Computed values

AlN (P6₃mc), ordered alloy with silicon at a site fraction x = 1/8 on the aluminum sublattice, wurtzite, charge-neutral Al₇SiN₈ supercell, space group P3m1, (10-10)[-12-10] shear, other stress components relaxed by r2SCAN → distance between the Al-N neighbours that the load stretches most (at 0% shear strain) 1.947 Å, distance between the Al-N neighbours that the load stretches most (at 1.4% shear strain) 1.951 Å, distance between the Al-N neighbours that the load stretches most (at 3.5% shear strain) 1.959 Å, distance between the Al-N neighbours that the load stretches most (at 7% shear strain) 1.979 Å, distance between the Al-N neighbours that the load stretches most (at 10.5% shear strain) 2.004 Å, distance between the Al-N neighbours that the load stretches most (at 14% shear strain) 2.031 Å